Simulation summary

- clean (110)-oriented InP surface, neutral S atom on P's site, lateral cell area of 1.47 nm²: r2SCAN+rVV10 Bader charge of the S atom (in the top atomic layer) -0.95 e, Bader charge of the S atom (in the second atomic layer) -1.00 e, Bader charge of the S atom (in the third atomic layer) -1.00 e, Bader charge of the S atom (in the fourth atomic layer) -1.00 e, Bader charge of the S atom (in the sixth atomic layer) -0.99 e
- α-Ga2O3 [R-3c], S on O's site: r2SCAN Bader charge of the S atom (defect charge +4) 1.21 e